[HSE12s] In3Al2SbSe6 (C2/m, monoclinic): volume per atom = 25.0 Å3/atom
[GGA-PBEsol] Pb2MgSn3Se6 (C2/m, monoclinic): lowest ω_opt(Γ) (< 0 if imaginary) = 35.02 cm-1
[WC] CaCd4Zn2 (I4/mmm, tetragonal): calculated energy band gap = 0.00 eV
[TM] Au2Ag8InSb (C2/m): volume per atom = 17.7 Å3/atom
[AM05] MoZn (P21/m, monoclinic): formation energy from the elements = 0.07 eV/atom
[MS-B86bl] InGa2AlSb4 (Amm2, orthorhombic), -3% biaxial strain in the (100) plane, other dimensions held: calculated energy band gap = 0.37 eV
[GGA-PBEsol] Nb3Ru2Mo4 (P-3m1, trigonal) (remark: without LO-TO splitting): top zone-centre optical mode = 242 cm-1
[rSCAN] RuPt (P4/mmm, tetragonal), +2.25% shear strain between [100] and [001]: calculated energy band gap = 0.00 eV